Simulation summary

H_i near the a-Y2O3/a-SiO2 interface, site in a-Y2O3 at 3.8 Å from interface no. 1, bound to 1 O in the +2 state and to 3 Y in the -1 state by hybrid DFT (HSE06) (remark: one site in one model; a metastable level; includes a wider rearrangement of the stack; the H stays a proton, with its electrons on the stack's own atoms; not converged with the cell's size; its depth differs with its charge; this method missed its lab check) → (0/-1) charge transition level above the VBM of amorphous Y2O3 2.29 eV, E_CBM(a-Y2O3) − ε(0/-1) 2.87 eV, (0/-1) charge transition level above the VBM of amorphous SiO2 3.85 eV, E_CBM(a-SiO2) − ε(0/-1) 3.63 eV